Computed values

HfSiO₄ (space group I4₁/amd, no. 141), defect pair of boron at the silicon position and phosphorus at the silicon position, charge 0, Cs symmetry, atom: the defect's B, with 4 O as neighbours; DFT-r2SCAN; Einstein frequency along the stiffest axis (all other atoms fixed): 794 cm^-1; second-highest vibrational wavenumber from the single-atom partial Hessian (all other atoms frozen): 715 cm^-1; single-atom vibrational frequency in the softest direction with all other atoms frozen: 714 cm^-1
zinc-blende GaSb, defect pair of beryllium at the gallium position and tellurium at the antimony position, charge 0, C3v symmetry, atom: the defect's Be, with 3 Sb and 1 Te as neighbours; DFT-r2SCAN; Einstein frequency along the stiffest axis (all other atoms fixed): 436 cm^-1; second-highest vibrational wavenumber from the single-atom partial Hessian (all other atoms frozen): 435 cm^-1; single-atom vibrational frequency in the softest direction with all other atoms frozen: 354 cm^-1
ferroelectric orthorhombic HfO₂, defect pair of an oxygen vacancy and a hydrogen interstitial, charge -3, at a 3-fold site of O, C1 symmetry, atom: the defect's H, with 3 Hf and 2 O as neighbours; DFT-r2SCAN (remark: the structure may be metastable in r2SCAN); Einstein frequency along the stiffest axis (all other atoms fixed): 1859 cm^-1; second-highest vibrational wavenumber from the single-atom partial Hessian (all other atoms frozen): 1174 cm^-1; single-atom vibrational frequency in the softest direction with all other atoms frozen: 817 cm^-1
zinc-blende CdTe (space group F-43m), vacancy of Te next to interstitial H, charge +1, C2v symmetry, atom: the defect's H, with 2 Cd as neighbours; DFT-r2SCAN; Einstein frequency along the stiffest axis (all other atoms fixed): 1102 cm^-1; second-highest vibrational wavenumber from the single-atom partial Hessian (all other atoms frozen): 657 cm^-1; single-atom vibrational frequency in the softest direction with all other atoms frozen: 507 cm^-1
wurtzite GaN (space group P6₃mc, no. 186), defect pair of beryllium at the gallium position and fluorine at the nitrogen position, charge -1, C1 but nearly Cs symmetry, atom: the defect's F, with 1 Be and 2 Ga as neighbours; DFT-r2SCAN; Einstein frequency along the stiffest axis (all other atoms fixed): 410 cm^-1; second-highest vibrational wavenumber from the single-atom partial Hessian (all other atoms frozen): 319 cm^-1; single-atom vibrational frequency in the softest direction with all other atoms frozen: 163 cm^-1
wurtzite AlN (space group P6₃mc, no. 186), defect pair of beryllium at the aluminum position and silicon at the aluminum position, charge +1, Cs symmetry, atom: the defect's Be, with 3 N as neighbours; RPBE at r2SCAN's lattice; Einstein frequency along the stiffest axis (all other atoms fixed): 660 cm^-1
zinc-blende InP (space group F-43m), N on P's site next to interstitial H, charge +1, C3v symmetry, atom: the defect's H, with 1 N as neighbours; DFT-r2SCAN; Einstein frequency along the stiffest axis (all other atoms fixed): 3225 cm^-1; second-highest vibrational wavenumber from the single-atom partial Hessian (all other atoms frozen): 778 cm^-1; single-atom vibrational frequency in the softest direction with all other atoms frozen: 776 cm^-1
monoclinic ZrO₂ (space group P2₁/c, no. 14), defect pair of nitrogen at the oxygen position and scandium at the zirconium position, charge +4, at a 3-fold site of O, C1 symmetry, atom: the defect's N, with 3 O, 1 Sc and 2 Zr as neighbours; DFT-r2SCAN (remark: the structure may be metastable in r2SCAN); Einstein frequency along the stiffest axis (all other atoms fixed): 852 cm^-1; second-highest vibrational wavenumber from the single-atom partial Hessian (all other atoms frozen): 741 cm^-1; single-atom vibrational frequency in the softest direction with all other atoms frozen: 624 cm^-1
cubic BN, defect pair of carbon at the nitrogen position and a nitrogen vacancy, charge +2, Cs symmetry, atom: the defect's C, with 4 B as neighbours; DFT-r2SCAN; Einstein frequency along the stiffest axis (all other atoms fixed): 1106 cm^-1; second-highest vibrational wavenumber from the single-atom partial Hessian (all other atoms frozen): 1023 cm^-1; single-atom vibrational frequency in the softest direction with all other atoms frozen: 785 cm^-1
diamond-cubic Ge (space group Fd-3m), Si on Ge's site next to Si on Ge's site, at the measured lattice, charge 0, D3d symmetry, atom: one of the defect's two Si, with 1 Si and 3 Ge as neighbours; DFT-r2SCAN; Einstein frequency along the stiffest axis (all other atoms fixed): 353 cm^-1; second-highest vibrational wavenumber from the single-atom partial Hessian (all other atoms frozen): 345 cm^-1; single-atom vibrational frequency in the softest direction with all other atoms frozen: 344 cm^-1
zinc-blende GaAs, defect pair of nitrogen at the arsenic position and silicon at the arsenic position, charge -1, Cs symmetry, atom: the defect's Si, with 4 Ga as neighbours; DFT-r2SCAN; Einstein frequency along the stiffest axis (all other atoms fixed): 357 cm^-1; second-highest vibrational wavenumber from the single-atom partial Hessian (all other atoms frozen): 342 cm^-1; single-atom vibrational frequency in the softest direction with all other atoms frozen: 335 cm^-1
4H-SiC, defect pair of chlorine at the carbon position and gallium at the silicon position, 4H polytype, charge -1, C1 but nearly Cs symmetry, atom: the defect's Cl, with 3 Si and 1 Ga as neighbours; DFT-r2SCAN; Einstein frequency along the stiffest axis (all other atoms fixed): 325 cm^-1; second-highest vibrational wavenumber from the single-atom partial Hessian (all other atoms frozen): 291 cm^-1; single-atom vibrational frequency in the softest direction with all other atoms frozen: 239 cm^-1
ordered Hf₀.₅Zr₀.₅O₂ (space group Pc, no. 7), defect pair of carbon at the oxygen position and gallium at the hafnium position, polar orthorhombic phase, Hf and Zr in alternate (001) planes, charge +1, at a 4-fold site of O, C1 symmetry, atom: the defect's C, with 2 O, 1 Ga and 2 Zr as neighbours; DFT-r2SCAN; Einstein frequency along the stiffest axis (all other atoms fixed): 836 cm^-1; second-highest vibrational wavenumber from the single-atom partial Hessian (all other atoms frozen): 685 cm^-1; single-atom vibrational frequency in the softest direction with all other atoms frozen: 589 cm^-1
hexagonal La₂O₃ (space group P3̄m1, no. 164), defect pair of aluminum at the lanthanum position and nitrogen at the oxygen position, charge -1, at a 4-fold site of O, C1 but nearly Cs symmetry, atom: the defect's N, with 1 Al, 3 La and 1 O as neighbours; DFT-r2SCAN; Einstein frequency along the stiffest axis (all other atoms fixed): 626 cm^-1; second-highest vibrational wavenumber from the single-atom partial Hessian (all other atoms frozen): 416 cm^-1; single-atom vibrational frequency in the softest direction with all other atoms frozen: 366 cm^-1